compound, space group, case, theory, remark, surface energy γ [J m⁻²]
(010) monoclinic Cd2 Te3 Zn1 surface, Cc, 13.5 Å film, HSE06 hybrid DFT, -, 0.24
Ca2ZrSnS6, P21/c, "(010) surface, 10.5 Å film", DFT (PBEsol), -, 0.59
(10-10) trigonal C2 Hf3 N1 surface, P-3m1, 5.6 Å film, r2SCAN meta-GGA, -, 4.06
YSc2Sb3, I4/mmm, "(100) surface, 6.3 Å film", DFT (PBEsol), -, 1.20
(010) monoclinic Bi1 Se4 Tl5 surface, C2/m, 8.6 Å film, PET-OMat-S (machine-learned potential), -, 0.20
(101) tetragonal La2 O5 Te2 Zr2 surface, I4/mmm, 4.1 Å film, DFT (PBEsol), -, 0.72
(001) pyrite palladium pernitride surface, Pa-3, 7.3 Å film, mBEEF, doubtful: it includes the strain energy of another functional's geometry, -1.08
(100) tetragonal ordered Ta3W0.5Mo0.5 surface, I4/mmm, 6.9 Å film, r2SCAN meta-GGA, -, 2.81